Crystal; Space group; Method; Remark; Formation energy from the elements [eV per atom]; measured
tetragonal SbZr₃; I4̄, No. 82; BEEF-vdW; -; -0.47; -
rhombohedral LiO₃U; R3̄c, No. 167; DFT-HSE06; -; -3.27; LiO3U (R3c): formation enthalpy = -1522.3 kJ/mol, or -3.1555 eV/atom (298.15 K, solution calorimetry)
tetragonal PtRh₃Y₄; P4/mmm, No. 123; DFT-PBEsol; -; -0.90; -
tetragonal In₅ZnZr₄; P4/mmm, No. 123; DFT-HSE06; doubtful: it includes the strain energy of another functional's geometry; -0.27; -